With DFT-HSE06, we obtain for a Pt-for-Ti substitution (Pt_Ti) in tetragonal strontium titanate (charge -1, spin 1/2, about C1 symmetry, nucleus: Pt with 6 O at 2.00 to 2.17 Å, part of the defect and with the most spin) (remark: transition-metal guests' couplings missed their lab check; some of the distortion may be the host's own; the orbital term is left out, and may be large) an axial ¹⁹⁵Pt hyperfine coupling b (A∥ = a + 2b) of 251 MHz. With r²SCAN on HSE06 geometries, we obtain for Pt on Al's site in α-Al2O3 [R-3c] (charge 0, spin 1/2, about C1 symmetry, nucleus: Pt with 6 O at 2.00 to 2.19 Å, part of the defect and with the most spin) (remark: transition-metal guests' couplings missed their lab check; the orbital term is left out, and may be large; in a test radical the isotropic part was over 25% off the all-electron value) an axial ¹⁹⁵Pt hyperfine coupling b (A∥ = a + 2b) of 248 MHz.